Within SevenNet-l3i5 (machine-learned potential), Hf3N (space group R-3c) is found to have a formation energy from the elements of -0.98 eV atom⁻¹.
Within MACE-MPA-0 (machine-learned potential), SnRh2SiS2 (space group P-1) (SL with (m, n) = (4, 4)) is found to have a formation energy from the elements of -0.51 eV atom⁻¹.
D0a TiCu3 was studied in AM05 (remark: doubtful: it includes the strain energy of another functional's geometry), where its formation energy from the elements equals -0.09 eV atom⁻¹.
TaTe2 (space group P-6m2) was studied in r2SCAN+D3(BJ)-ATM (remark: doubtful: it includes the strain energy of another functional's geometry), where its formation energy from the elements equals -0.39 eV atom⁻¹.
PtZrSSe3 (space group Cm) was studied in rev-vdW-DF2, where its formation energy from the elements equals -0.88 eV atom⁻¹.
K2NbCl2Br4 (space group C2/m) was studied in r2SCAN, where its formation energy from the elements equals -1.68 eV atom⁻¹.
Within r2SCAN, Pt2Ta (space group Cmcm) is found to have a formation energy from the elements of -0.81 eV atom⁻¹.
Hf2CoIrNi2Si6 (space group R3m) (1 + 1 superlattice) was studied in PBEsol, where its formation energy from the elements equals -0.61 eV atom⁻¹.
Within r2SCAN, VWO4 (space group Pmn21) (2 + 2 superlattice) is found to have a formation energy from the elements of -2.25 eV atom⁻¹.
Within LDA, VWS4 (space group Cmm2) (remark: doubtful: it includes the strain energy of another functional's geometry) is found to have a formation energy from the elements of -1.04 eV atom⁻¹.
Ti3S (space group Cmcm) was studied in r2SCAN+SOC, where its formation energy from the elements equals -0.94 eV atom⁻¹.
Within RPA@r2SCAN, InB2 (space group P6/mmm) (remark: doubtful: it includes the strain energy of another functional's geometry) is found to have a formation energy from the elements of 0.48 eV atom⁻¹.
Ni2Cr2WMo (space group Imm2) (SL with (m, n) = (1, 1)) was studied in r2SCAN, where its formation energy from the elements equals 0.17 eV atom⁻¹.
Within MS2, PtPdB (space group Pmn2_1) (SL with (m, n) = (1, 1)) (remark: doubtful: it includes the strain energy of another functional's geometry) is found to have a formation energy from the elements of -0.18 eV atom⁻¹.
post-perovskite magnesium metagermanate (space group Cmcm) was studied in LDA, where its formation energy from the elements equals -2.39 eV atom⁻¹. When MgGeO3 (phase not stated) is measured, the formation enthalpy is -1208.3 kJ/mol, or -2.5046 eV/atom (298 K).
Within r2SCAN, BiIn2Au2 (space group P-3m1) is found to have a formation energy from the elements of -0.15 eV atom⁻¹.